Formula; Symmetry; System; Method; Remark; Surface energy [J/m2]
CdRuTe4; P2/m; (100) surface; r²SCAN; perhaps lowered by a distortion; 0.21